{"formula": "orthorhombic ordered Mg0.5Zn0.5O", "sg": "Pmc21", "case": "substitutional palladium impurity at the zinc site, an ordered alloy", "xc": "DFT-HSE06", "nearest-neighbor Pd-O distance (charge state +2) [angstrom]": 1.99, "palladium displacement from the lattice site in the +2 charge state [angstrom]": 0.29, "nearest-neighbor Pd-O distance (charge state +1) [angstrom]": 2.03, "palladium displacement from the lattice site in the +1 charge state [angstrom]": 0.07, "nearest-neighbor Pd-O distance (charge state 0) [angstrom]": 2.12, "palladium displacement from the lattice site in the 0 charge state [angstrom]": 0.15}